Computed values

Within MACE-MPA-0 (machine-learned potential), Ni2CuAgIn2 in Amm2 is found to have a Voigt–Reuss–Hill shear modulus of 26.36 GPa, a polycrystalline Young's modulus (Hill) of 71.61 GPa, a VRH Poisson's ratio of 0.358, a longitudinal sound speed in the polycrystalline material of 3.865 km s⁻¹, a polycrystalline transverse sound velocity of 1.816 km s⁻¹ and a θ_D from the mean sound velocity of 232.4 K. Within DFT (PBEsol), AgNiS2 in P6_3/mmc (under biaxial strain of +2.25% in the (0001) plane) is found to have a calculated E_g of 0.00 eV. Within hybrid DFT (HSE06), Cl4InNa2Tl in Imma is found to have a calculated min. direct gap of 3.755 eV and a harmonic mean of the directional hole effective masses of 1.805 m₀. MgSb4Te7 in P-3m1 was studied in hybrid DFT (HSE06), where its calculated min. direct gap equals 0.573 eV.